- monoclinic PbHSCl [C2/m]: r2SCAN+rVV10 net spin moment 0.00 Bohr magnetons per atom
- monoclinic AgSb2Se3Br [C2/m]: r2SCAN+rVV10 net spin moment 0.00 Bohr magnetons per atom
- hexagonal ZrBeB [P-6m2]: r2SCAN meta-GGA net spin moment 0.00 Bohr magnetons per atom
- SrMg2F6 [Fm-3m]: HSE06 hybrid DFT net spin moment 0.00 Bohr magnetons per atom
- orthorhombic Li4PaAgSi3 [Pmm2]: r2SCAN meta-GGA net spin moment 0.00 Bohr magnetons per atom
- LiPd2H2 [I4/mmm]: r2SCAN meta-GGA net spin moment 0.00 Bohr magnetons per atom
- monoclinic Be3AsP [Cc]: r2SCAN+rVV10 net spin moment 0.00 Bohr magnetons per atom
- tetragonal NaWO2N [I4cm]: r2SCAN+rVV10 net spin moment 0.00 Bohr magnetons per atom
- Tl2MgO2 [R-3m]: rev-vdW-DF2 net spin moment 0.00 Bohr magnetons per atom
- hexagonal Hf2CBi [P63/mmc]: r2SCAN meta-GGA net spin moment 0.00 Bohr magnetons per atom
- rhombohedral ordered Na0.5Li0.5CaCl3 [R3]: r2SCAN meta-GGA net spin moment 0.00 Bohr magnetons per atom
- KCu2NbS4 [Ama2]: r2SCAN+rVV10 net spin moment 0.00 Bohr magnetons per atom